{"formula": "rock-salt magnesium monoxide", "case": "Mg-site Rh (Rh_Mg), BTE-RTA, T = 300 K, q = +1, n_def = 1e20 cm⁻³, carrier-phonon scattering not included", "xc": "PBEsol (partly with r²SCAN force constants) + T-matrix and Boltzmann transport", "remark": "the same calculation in r2SCAN missed its lab check on dopants that give free carriers; the defect's scattering is probably a little low", "phonon frequency at 50% thermal conductivity accumulation [THz]": 6.3, "phonon MFP Λ at κ_cum/κL = 50% [nm]": 23}
{"formula": "non-crystalline SiO2 with 4.1 surface OH groups per square nanometer", "case": "reaction O-H* + AlMe2(OiPr) → O-AlMe2* + iPrOH (AlMe2(OiPr) = isopropoxodimethylaluminium), 1.45 nm² supercell, gas pressure 10 Pa", "xc": "transition-state theory on ωB97M-V//r²SCAN+rVV10", "remark": "not checked against measurements; an upper limit; one patch of a glass that a learned potential made; the slab has a lower form", "Arrhenius activation energy for desorption of the gaseous product at 250 °C [eV]": 0.78, "log10 k_des (k_des in s⁻¹) for the gaseous product at 250 °C": 9.5}
{"formula": "the gas-phase dissociative ionization e⁻ + GaMe2(dmp) → GaMe(dmp) + CH3⁺ + 2 e⁻", "case": "dmp: 3-dimethylaminopropyl", "xc": "PBE0-D3(BJ)//ωB97X-D3(BJ)", "remark": "not checked against measurements", "Eth (thermochemical, 0 K) [eV]": 13.20}
{"formula": "a free-standing (110) film of 4 cation layers cut from rutile (P42/mnm) TiO2", "case": "2×1 cell, with 2 H2O taken up on each face per 38 Å² cell", "xc": "one-shot HSE06 on r²SCAN+rVV10 orbitals and geometries", "remark": "this method missed its lab check; sensitive to the arrangement of H; the k-mesh can miss a band edge", "ionisation energy from the bulk band edge (mean of both faces) [eV]": 6.86}
{"formula": "a-In-Zn-O (cation ratio In:Zn = 1:2)", "case": "O atom (bonded to 1 In and 3 Zn; 3.02 Å from the defect) at interstitial H (charge -1; as H on metal; nearest metals Zn at 1.6 Å, In at 2.0 Å, Zn at 2.3 Å, Zn at 2.8 Å and In at 3.3 Å)", "xc": "HSE06 on r²SCAN geometries", "remark": "such values missed their lab check; a learned potential made the glass; usually not the lowest form at this charge", "¹⁷O NMR quadrupolar coupling parameter C_Q [MHz]": -2.51}
{"formula": "elementary step CH3C(CH2)O* + * → CH3CCH2* + O* on Mo(110)", "xc": "harmonic transition-state theory on r²SCAN+rVV10//rev-vdW-DF2", "remark": "the same calculation in rev-vdW-DF2 missed its lab check on barriers", "log10 of the forward rate constant in s⁻¹ at 200 °C": 7.0, "log10 of the forward rate constant in s⁻¹ at 300 °C": 8.1, "log10 of the forward rate constant in s⁻¹ at 400 °C": 8.9, "log10 kb (s⁻¹ per site, unit coverages) at 300 °C": -7.2}
{"formula": "orthorhombic HfO2 (hafnium(IV) oxide)", "sg": "Pca21", "case": "interstitial B diffusion, path: the lowest for long-range travel along one line, charge +3", "xc": "r²SCAN", "remark": "a rival form or path lies close; not checked against measurements", "lowest eigenvalue of the saddle-point elastic dipole tensor relative to the orientation-averaged ground state (positive for lattice expansion) [eV]": -9.6, "intermediate principal value of the saddle-point elastic dipole tensor relative to the orientation-averaged ground state (positive = expansive) [eV]": 0.3, "largest eigenvalue of ΔPij = Pij(saddle) − ⟨Pij(ground state)⟩ averaged over orientations (positive for lattice expansion) [eV]": 5.3}
{"formula": "reaction Cu(iPr-amd)* → Cu(CH3CH(CH2)NC(CH3)NCH(CH3)CH3)* + H* on Al-terminated θ-CuAl2(001) precovered with 15.9 Al per nm²", "case": "1.83 nm² cell, iPr-amd: N,N'-diisopropylacetamidinate", "xc": "RPBE//rev-vdW-DF2", "remark": "the clean surface was searched harder than the layer", "change in transition-state energy from the clean surface, with both energies relative to the gas [eV]": 0.24}
{"formula": "low-density amorphous InGaZnO4 (5.53 g/cm³)", "case": "O atom (bonded to 3 In and 1 Zn; 2.65 Å from the defect) at interstitial H (charge -1; as H on metal; nearest metals In at 2.0 Å, In at 2.0 Å, Zn at 2.4 Å, Zn at 2.9 Å and In at 3.1 Å)", "xc": "LAK on r²SCAN geometries", "remark": "such values missed their lab check; a learned potential made the glass; usually not the lowest form at this charge", "¹⁷O NMR quadrupolar coupling parameter C_Q [MHz]": 1.83}
{"formula": "a-Ga-Zn-O (cation ratio Ga:Zn = 1:1)", "case": "O atom (bonded to 1 Ga and 3 Zn; 3.46 Å from the defect) at an O vacancy holding one H (charge -1; as H on metal; the missing O was bonded to 1 Ga and 3 Zn; nearest metals Ga at 1.5 Å, Zn at 1.7 Å, Zn at 1.8 Å, Zn at 2.0 Å and Ga at 3.3 Å)", "xc": "LAK on r²SCAN geometries", "remark": "such values missed their lab check; a learned potential made the glass; metals trap two of the electrons, and in HSE06 such forms are almost never as stable as charge +1", "¹⁷O NMR quadrupolar coupling parameter C_Q [MHz]": -2.89}
{"formula": "Ti(CH3)Cl2 on the silicon-terminated (021) surface of C49-phase TiSi2 (lattice parameters a < c < b)", "xc": "rev-vdW-DF2", "remark": "the surface itself rearranges", "d_min(Ti–Si), adsorbate Ti to surface Si [angstrom]": 2.37, "nearest-neighbor distance from adsorbate Ti to surface Ti [angstrom]": 3.10, "d_min(C–Si), adsorbate C to surface Si [angstrom]": 1.95, "d_min(Cl–Ti), adsorbate Cl to surface Ti [angstrom]": 2.59, "d_Ti–C of the adsorbed species [angstrom]": 2.66, "longest C-H bond length in the adsorbate [angstrom]": 1.11}
{"formula": "4H-carborundum", "sg": "P63mc", "case": "defect pair of C-site O and an O interstitial (O_C–O_i), 4H structure, net charge +2, Cs-symmetric geometry", "xc": "RPBE at r²SCAN's lattice", "length of the defect's O-C bond [angstrom]": 1.458, "mean separation of 3 neighboring silicon atoms from the defect's oxygen atom closest to silicon [angstrom]": 1.830}
{"formula": "gaseous SbH2F⁺", "case": "doublet, rearranged, cation of: fluorodihydridoantimony", "xc": "ωB97X-D3(BJ)", "harmonic vibrational wavenumber (mode 1 of 6, in increasing order) [cm⁻¹]": 264, "harmonic vibrational wavenumber (mode 2 of 6, in increasing order) [cm⁻¹]": 330, "harmonic vibrational wavenumber (mode 3 of 6, in increasing order) [cm⁻¹]": 536, "harmonic vibrational wavenumber (mode 4 of 6, in increasing order) [cm⁻¹]": 719, "harmonic vibrational wavenumber (mode 5 of 6, in increasing order) [cm⁻¹]": 809, "harmonic vibrational wavenumber (mode 6 of 6, in increasing order) [cm⁻¹]": 4010}
{"formula": "amorphous In-Ga-Zn oxide (In:Ga:Zn = 2:2:1)", "case": "O atom (bonded to 1 In, 1 Ga and 1 Zn; 2.74 Å from the defect) at interstitial H (charge +1; as a hydroxyl; nearest metals Ga at 2.3 Å, Ga at 2.5 Å, Zn at 2.6 Å, In at 2.7 Å and Zn at 3.2 Å)", "xc": "HSE06 on r²SCAN geometries", "remark": "such values missed their lab check; a learned potential made the glass", "¹⁷O NMR quadrupolar coupling parameter C_Q [MHz]": 5.59}
{"formula": "the third transition state in the aqueous cleavage of the Ga-P bond of Ga(OH)2(H2O)-PH2 (a cluster model of GaP) by H3PO4", "case": "3 further explicit waters, etchant at 1 mol/L, a path on which the metal first binds the new group; at this point: Ga-P breaks", "xc": "B3LYP-D4/C-PCM", "Ga-P bond distance (bond to the leaving group) [angstrom]": 3.182, "absolute value of the imaginary frequency [cm⁻¹]": 43}
{"formula": "initially bare Al(110), after adsorbing 13.3 O per nm²", "case": "reaction O(g) → O(surface), 0.90 nm² cell", "xc": "RPBE//r²SCAN+rVV10", "remark": "r2SCAN+rVV10 missed its lab check; a rebuilt layer, which a real surface needn't reach", "mean energy of reaction for building up this coverage from zero [eV]": -7.15}
{"formula": "amorphous mixed oxide of indium, gallium and zinc in the atomic proportions 4:2:3", "case": "Ga atom (bonded to 4 O at 1.82 to 1.88 Å), non-defective cell, melt-quench realization 4", "xc": "HSE06 on r²SCAN geometries", "remark": "such values missed their lab check; a learned potential made the glass", "C_Q(⁷¹Ga) [MHz]": -14.8}
{"formula": "gas-phase dissociative electron attachment e⁻ + nBuNH2 → nBu + NH2⁻", "case": "parent molecule: butylamine", "xc": "r²SCAN-D4//ωB97X-D3(BJ)", "remark": "not checked against measurements", "Eth (thermochemical, 0 K) [eV]": 2.72}
{"formula": "H-covered Ge(111) surface", "case": "band of the Ge-H stretch of GeH bonded to three Ge (one mode per cell) at the reacting site before the step AsH3(g) + H* → AsH2* + H2(g) (at a surface Ge atom), lateral cell size 1.2 nm²", "xc": "r²SCAN+rVV10", "harmonic frequency ω [cm⁻¹]": 2044, "Morse estimate of the anharmonic vibrational wave number [cm⁻¹]": 1962, "harmonic wavenumber ν̃ of the deuterated analogue (D instead of H) [cm⁻¹]": 1455}
{"formula": "cubic PtAl2 (platinum dialuminide)", "sg": "Fm-3m", "case": "interstitial C diffusion, CH4/H2 atmosphere at 1 bar per gas, treated as a dilute solid solution with no compound precipitation", "xc": "r²SCAN + harmonic transition-state theory", "remark": "not checked against measurements; a lower, broken-up form of the interstitial isn't counted", "log10 P (permeability in atoms/m/s, T = 100 °C)": -35.7, "log10 P (permeability in atoms/m/s, T = 400 °C)": -7.3, "log10 P (permeability in atoms/m/s, T = 800 °C)": 6.1}
{"formula": "amorphous phosphosilicate with a 1:8 phosphorus-to-silicon atom ratio (represented by Si32P4O74)", "case": "one Xe atom, most stable site in a single supercell, center 3 Å from the nearest unperturbed host atom, shortest guest–host distance d(Xe–O) = 3.25 Å", "xc": "rev-vdW-DF2 on r²SCAN+rVV10 geometries", "remark": "not checked against measurements; the glass is a bond-switching model; bonds of the glass change; counted from a lower form of the glass", "E_sol (vs. free gas, < 0 if bound) [eV]": -0.02}
{"formula": "clean TiN(100) surface", "case": "ordered monolayer of the thiol C8H18S (R-SH → RS* + ½ H2, R = octyl), 3.74 molecules per square nanometre, with 1 in the computational cell", "xc": "r²SCAN+rVV10 on rev-vdW-DF2 geometries", "remark": "not checked against measurements", "SAM formation energy per molecule vs the unfunctionalized surface and gas-phase precursor (negative if exothermic) [eV]": -1.90, "substrate work function before coating [eV]": 2.79}
{"formula": "the gas-phase dissociative electron attachment e⁻ + iPrOH → CH3CH(CH2)OH⁻ + H", "case": "parent molecule: isopropanol", "xc": "CCSD(T)//ωB97X-D3(BJ)", "remark": "not checked against measurements", "Eth (thermochemical, 0 K) [eV]": 3.69}
{"formula": "β-Si3N4(0001) covered with NH2 (6.0 nm⁻²) and NH (6.0 nm⁻²)", "case": "band of the symmetric N-H stretch of weakly hydrogen-bonded NH2 bonded to Si (one mode per cell) at the reacting site before the step N-H* + SiH2I2 → N-SiH2I* + HI, lateral cell size 1.5 nm²", "xc": "r²SCAN+rVV10", "remark": "not checked against measurements", "IR intensity per cell with the field normal to the surface [km/mol]": 0.0}